Computed values

Q: What does BEEF-vdW on rescaled rev-vdW-DF2 geometries give for inward diffusion of H at the stepped Rh(211) surface (the most weakly bound atom of an adsorbed layer of 9.9 H atoms/nm² (7 per cell), with the others left on the surface, from its most stable site on the surface to that up to 2.15 Å deep) (remark: not checked against measurements; the saddle leads to a state with another adatom moved)?
A: The overall barrier (without zero-point energy) is 0.69 eV.

Q: What does r2SCAN give for an extra Ir atom in amorphous GeO2 (charge -1, Fermi level at mid-gap, mean over cells' lowest sites) (remark: not checked against measurements; a learned potential made the glass)?
A: The solution energy (against bulk Ir) is 3.67 eV and the solution energy (against a free Ir atom) is -3.43 eV.

Q: What does HSE06 on r2SCAN+rVV10 geometries give for Pca2₁ HfO2 with Y on 6.25% and W on 3.12% of the cation sites (zero stress, single Hf29Y2WO64 SQS, homogeneous polarization switching via the tetragonal phase)?
A: The theoretical band gap (at the transition state) is 4.18 eV.

Task: estimate the PBEsol ΔSCF on HSE06 geometries result for an N atom (bonded to 1 Al at 1.90 Å and 3 Ga at 1.95 to 2.00 Å; 3.1 Å from the defect's centre; 6.1 Å into the Al0.25Ga0.75N from the interface at the Ga face (0001) of GaN) at an N vacancy (charge 0; spin moment 1 μB; 6.1 Å into the Al0.25Ga0.75N from the interface at the Ga face (0001) of GaN) in a stack of commensurately strained Al0.25Ga0.75N on (0001) GaN (remark: atoms' shifts narrowly missed their lab check; one small model of the interface; the alloy is an ordered stand-in; the mean of any spin-split line; includes this model's interface dipole).
Answer: core-level N 1s binding-energy shift (relative to the mean line inside the GaN without the defect) -0.12 eV

Task: estimate the rev-vdW-DF2//r2SCAN+rVV10 result for SiMe2(NMe2)2 adsorbed on fluorinated rutile TiO2(110), with 5.2 terminal F and 5.2 bridging F per nm² (molecular adsorption, coverage 0.87 nm⁻²) (remark: not checked against measurements; the gap nearly closes, so it's sensitive to the cell and method; depends on the slab's thickness; the surface is metastable, as it has a lower form).
Answer: adsorption energy (negative if bound) -1.17 eV

Q: What does r2SCAN give for an additional Cl atom in a-W4N (in one cell, at the highest saddle of the easiest endless path, with nearby atoms W 2.33, W 2.39, W 2.47, W 2.52, N 2.60, W 2.71, W 2.97 Å away, without zero-point energy) (remark: not checked against measurements; a most stable site has a host atom moved to another place, and a lower one may have been missed; an unconverged hop may be higher; for H in metallic glasses such barriers are mostly above the measured ones; a learned potential made the glass)?
A: The activation energy of diffusion is 3.21 eV.

Task: estimate the B2GP-PLYP-D3(BJ)//ωB97X-D3(BJ) result for gaseous Ni(CO)2(NCMe) (name: (acetonitrile)dicarbonylnickel) (remark: not checked against measurements; the double hybrid and the other functionals disagree).
Answer: vertical ionization energy 9.53 eV and adiabatic ionization energy (the cation is rearranged) 7.97 eV

Q: What does PBE0-D3(BJ)//ωB97X-D3(BJ) give for the gas-phase proton-transfer reaction Nb(CH3O)F4 + CH3OH → Nb(CH3O)2F3 + HF (remark: the same calculation in ωB97M-V missed its lab check on activation energies; the saddle lies below the separated products)?
A: The activation enthalpy at 298 K (from separated reactants, singlet path) is -4.7 kJ/mol.

Task: estimate the HSE06 ΔSCF on r2SCAN+rVV10 geometries result for an O atom (bonded to C, and to Ga of the surface; O-C 1.17 Å, O-surface Ga 2.17 Å) of intact adsorbed Mo(CO)6 on clean β-Ga2O3(010) slab (adsorption density 0.73 nm⁻²) (remark: not checked against measurements; the surface is metastable, as it has a lower form).
Answer: core-level O 1s binding-energy shift (relative to O bonded to C in gaseous hexacarbonylmolybdenum) -0.20 eV

Task: estimate the HSE06 result for Si on Mo's site beside a vacancy of S in free-standing monolayer 2H-MoS2 (remark: a lower bound, as the guest's own compounds aren't counted; not checked against measurements).
Answer: formation energy when neutral (Mo-rich, with Si from diamond-structure Si) 3.84 eV and formation energy when neutral (S-rich, with Si from diamond-structure Si) 2.38 eV

Task: estimate the collision-limit rate theory on r2SCAN-D4//ωB97X-D3(BJ) result for the exchange reaction Hf(CH3)I3(g) + Al(CH3)3(g) → Hf(CH3)2I2(g) + Al(CH3)2I(g) (remark: not checked against measurements; no saddle was found, and the real rate may be far lower).
Answer: log10 of an upper bound on the rate constant in cm³ molecule⁻¹ s⁻¹ (100 °C, high-pressure limit) -11.4, log10 of an upper bound on the rate constant in cm³ molecule⁻¹ s⁻¹ (200 °C, high-pressure limit) -10.7, log10 of an upper bound on the rate constant in cm³ molecule⁻¹ s⁻¹ (300 °C, high-pressure limit) -10.3 and log10 of an upper bound on the rate constant in cm³ molecule⁻¹ s⁻¹ (400 °C, high-pressure limit) -10.0

Task: estimate the rev-vdW-DF2//r2SCAN+rVV10 result for the reaction Si2H6 → SiH3* + SiH3* (dissociative adsorption) on pristine Al(111) surface (lateral cell area of 1.10 nm²) (remark: not checked against measurements).
Answer: adsorption energy before reaction (negative if bound) -0.31 eV and reaction energy (from the separated reactants to the product, at the best site found) -0.42 eV